Calculated properties

Task: estimate the r2SCAN result for Rb2Sc2F4Br3Cl (space group I4mm).
Answer: lattice constant a 5.747 Å, lattice constant c 18.00 Å, density 3.418 g/cm³, mean distance to the nearest neighbour 2.452 Å, shortest distance from Sc to its first shell of neighbours 2.031 Å and longest distance from Sc to its first shell of neighbours 2.034 Å

Q: What does EAM (force field) give for CuAg (space group Pmmn)?
A: The lowest optical phonon at the zone centre (negative if imaginary) is 76.98 cm⁻¹.